First-principles data

- ScAlIrO6 (scandium aluminum iridium oxide) (P-31c), at 300 K: r2SCAN meta-GGA phonon thermal conductivity in the a direction inside one 100 nm grain 7.2 W/m-K, lattice thermal conductivity along the b axis within a single 100 nm grain 7.2 W/m-K, c-axis κph within one 100 nm crystallite 5.2 W/m-K
- TaGa2SbO8 (Cmmm), at 300 K: r2SCAN meta-GGA phonon thermal conductivity in the a direction inside one 100 nm grain 8.9 W/m-K, lattice thermal conductivity along the b axis within a single 100 nm grain 6.3 W/m-K, c-axis κph within one 100 nm crystallite 13 W/m-K